Calculated properties

Formula & Case & Method & d(Ga–O) at the TS (bond formed) [Å] & R(Ga-C) in the transition-state geometry, bond broken [Å] & Lower bound on the imaginary frequency of the transition state [cm⁻¹] \\
\hline
hydroxylated β-Ga2O3(010), with 5.8 terminal OH and 5.8 bridging OH per nm² & reaction O-GaMe2* + O → O-GaOMe* + Me (ligand's substitution by a radical; following O-H* + GaMe3 → O-GaMe2* + CH4; the grafted Ga is bonded to one O and one OH of the surface), 1.37 nm² cell & r2SCAN+rVV10 & 2.52 & 2.04 & 98 \\